SrLaPSe [P4/mmm, tetragonal]; DFT-r2SCAN; E_form: -2.04 eV/atom
Sr₃Al₂Si₃O₁₂ [Ia3̄d, cubic]; DFT-r2SCAN; bulk modulus K: 163 GPa